HSE06 predicts that NiPd3O6 in Cmmm has a calculated smallest direct gap of 1.02 eV.